Calculated properties

Y2BaO2 [I4/mmm]
functional: DFT-LDA
electronic DOS in a window of about ±0.2 eV centered on the Fermi energy: 0.681 states/eV per atom

AuLaN(100) surface [P4/nmm], slab thickness = 3.6 Å
functional: r²SCAN
remark: doubtful
electronic DOS in a window of about ±0.2 eV centered on the Fermi energy: 0.248 states/eV per atom

PdPt2La3Mg3(10-10) surface [P-62m], slab thickness = 19.8 Å
functional: WC
electronic DOS in a window of about ±0.2 eV centered on the Fermi energy: 0.830 states/eV per atom

Mg2B [P-3m1], (11-20) surface, 9.4 Å film
functional: r²SCAN
electronic DOS in a window of about ±0.2 eV centered on the Fermi energy: 0.382 states/eV per atom

CsCl-type neptunium monotelluride
functional: GGA-PBEsol
electronic DOS in a window of about ±0.2 eV centered on the Fermi energy: 3.251 states/eV per atom
⟨v_F⟩: 0.971 10⁵ m/s
spin polarization near the Fermi level: 90.78 %
largest single-site spin moment (m_max): 4.100 μB

BaAgZn2 [R-3m], (11-20) surface, 9.0 Å film
functional: MS-PBEl
electronic DOS in a window of about ±0.2 eV centered on the Fermi energy: 0.632 states/eV per atom

LaCo2SiP [I4mm]
functional: DFT-LDA
electronic DOS in a window of about ±0.2 eV centered on the Fermi energy: 0.647 states/eV per atom
spin polarization near the Fermi level: 22.24 %
largest single-site spin moment (m_max): 0.563 μB

V3C [Pnma], (010) surface, 9.8 Å film
functional: r²SCAN
electronic DOS in a window of about ±0.2 eV centered on the Fermi energy: 0.903 states/eV per atom

B19 WIr [Pmma], (001) surface, 14.4 Å film
functional: LDA (VWN)
electronic DOS in a window of about ±0.2 eV centered on the Fermi energy: 0.804 states/eV per atom

Ag8Rh(001) surface [I4/mmm], slab thickness = 4.1 Å
functional: vdW-DF-C09
remark: doubtful
electronic DOS in a window of about ±0.2 eV centered on the Fermi energy: 0.545 states/eV per atom

AlGa2Pd4Sc(10-10) surface [R-3m], slab thickness = 5.1 Å
functional: r²SCAN
electronic DOS in a window of about ±0.2 eV centered on the Fermi energy: 0.350 states/eV per atom

Ga2Ag2Ca [P4/nmm]
functional: GAM
electronic DOS in a window of about ±0.2 eV centered on the Fermi energy: 0.444 states/eV per atom

Mg3TaPd4 [P4/mmm], (110) surface, 10.3 Å film
functional: HSE
remark: doubtful
electronic DOS in a window of about ±0.2 eV centered on the Fermi energy: 0.375 states/eV per atom

Ti5Ge(010) surface [Cmmm], slab thickness = 19.1 Å
functional: WC
electronic DOS in a window of about ±0.2 eV centered on the Fermi energy: 1.481 states/eV per atom

CuAu2Sc3(110) surface [P4/mmm], slab thickness = 11.7 Å
functional: HSE12s
electronic DOS in a window of about ±0.2 eV centered on the Fermi energy: 0.577 states/eV per atom

NbVB [I4/mmm]
functional: r²SCAN
electronic DOS in a window of about ±0.2 eV centered on the Fermi energy: 0.442 states/eV per atom